Formula & Symmetry & System & Method & Remark & Heat of formation [eV atom⁻¹] & lab value \\
\hline
Ti5Cu3Ga2 & P3m1 & - & r2SCAN meta-GGA & - & -0.03 & - \\
KAl₂TaO₆ & R-3 & - & DFT (PBEsol) & - & -2.69 & - \\
Ca₄ZnCu₅Al₂ & Amm2 & - & vdW-DF2 & doubtful: it includes the strain energy of another functional's geometry & -0.33 & - \\
MgPb₄S₃Se₂ & I4/mmm & - & r²SCAN+rVV10+SOC & doubtful: it includes the strain energy of another functional's geometry & -0.75 & - \\
Ba2IrScO6 & Fm-3m & - & DFT (PBEsol) & - & -2.48 & - \\
beta-InSe & P6₃/mmc & P63/mmc before relaxation & r²SCAN+SOC & doubtful: it includes the strain energy of another functional's geometry & -0.68 & InSe (phase not stated): formation enthalpy -28 kcal/mol, or -0.607 eV/atom (298 K) \\
YCrB₄ & Cmmm & - & r2SCAN meta-GGA & - & -0.65 & - \\
HfMoSn₂S₈ & C2/m & - & PET-OMAD-S (machine-learned potential) & - & -0.70 & - \\
LaAgSe & P4/nmm & - & r2SCAN meta-GGA & - & -1.04 & - \\
YGaN₂ & C2/m & - & SevenNet-l3i5+D3(BJ) (machine-learned potential) & - & -0.97 & - \\
Sc₄SiGeS₂ & Cmmm & - & PET-MAD-S 1.6 (machine-learned potential) & - & -1.47 & - \\
MgYPd & P6₃/mmc & - & PET-OMat-S (machine-learned potential) & - & -0.61 & - \\
GeSnS₂Te₂ & P-3m1 & - & r2SCAN meta-GGA & doubtful: it includes the strain energy of another functional's geometry & -0.20 & - \\
RhNiAl₂ & Fm-3m & - & r2SCAN meta-GGA & - & -0.88 & - \\
CoCu₆ & Fmmm & - & r2SCAN meta-GGA & - & 0.07 & - \\
WMo₂Se₄Te₂ & P3m1 & - & rev-vdW-DF2 & - & -0.46 & - \\
Sr4Se3 & R-3m & - & BEEF-vdW & doubtful: it includes the strain energy of another functional's geometry & -1.78 & - \\
C₇H₇IN₂O & P-1 & - & rVV10 & - & -0.25 & - \\
Ca₂ScNbO₆ & Fm-3m & - & DFT (PBEsol) & - & -3.10 & - \\
Pb₂Al₂O₅ & Immm & - & TPSS & doubtful: it includes the strain energy of another functional's geometry & -1.82 & - \\
Zn₃Se₂Te & P31m & - & r2SCAN meta-GGA & - & -0.73 & - \\
MgGeSe₃ & Pnma & - & LAK & doubtful: it includes the strain energy of another functional's geometry & -0.37 & - \\
Mo₂CuCo₅ & Amm2 & - & DFT (PBEsol) & - & -0.01 & - \\
Zn₃Hg₅S₈ & Pm & - & TM & doubtful: it includes the strain energy of another functional's geometry & -0.34 & - \\